Computed values

According to r²SCAN, monoclinic Au1 B1 La2 Pd6 (C2/m) has a plasma energy ħω_p of 2.79 eV, a root-mean-square Fermi velocity of 4.62 ×10⁵ m/s, a ρ·λ of 30.5 ×10⁻¹⁶ Ω m², a lowest Drude plasma frequency of 2.64 eV, a largest principal value of ωp of 2.89 eV and a ρλ product along the best axis of 28.7 ×10⁻¹⁶ Ω m².